{"formula": "ottemannite Sn2S3", "sg": "Pnma", "xc": "a calculation of effective masses (r2SCAN on HSE06+D3's structure, without spin-orbit coupling)", "energy separation between the VBM and the opposite-spin valence band edge [eV]": 0.00}
{"formula": "GeIBr", "sg": "P-3m1", "xc": "a calculation of effective masses (r2SCAN on HSE06+D3's structure, without spin-orbit coupling)", "energy separation between the VBM and the opposite-spin valence band edge [eV]": 0.00}
{"formula": "InAl2N3", "sg": "Cmc2_1", "xc": "a calculation of effective masses (r2SCAN on HSE06's structure, without spin-orbit coupling)", "energy separation between the VBM and the opposite-spin valence band edge [eV]": 0.00}
{"formula": "Ca4Bi2O", "sg": "I4/mmm", "xc": "a calculation of effective masses (r2SCAN on HSE06's structure, without spin-orbit coupling)", "energy separation between the VBM and the opposite-spin valence band edge [eV]": 0.00}